Formula, Space group, Case, Theory, Result
MnAg10, "C2/m, monoclinic", -, DFT (r2SCAN), density of states within about 0.4 eV of the Fermi energy 0.275 states/eV per atom; near-E_F spin polarization -9.59 %; maximum site-projected spin moment 4.224 μ_B
Sr4Pd8Bi3Sb, Fmm2, +1.5% biaxial strain in the (010) plane, r²SCAN+SOC, density of states within about 0.4 eV of the Fermi energy 0.446 states/eV per atom
NiAg2Cu3Sn6, P3m1, -, DFT (r2SCAN), density of states within about 0.4 eV of the Fermi energy 0.361 states/eV per atom
MoVTe4, "P-3m1, trigonal", +2% biaxial strain in the (0001) plane, r²SCAN+rVV10, density of states within about 0.4 eV of the Fermi energy 0.237 states/eV per atom; near-E_F spin polarization 43.08 %; maximum site-projected spin moment 1.299 μ_B; strain energy per atom 8.525 meV per atom; direction-averaged in-plane stress σ_ip (positive for tension) 2.380 GPa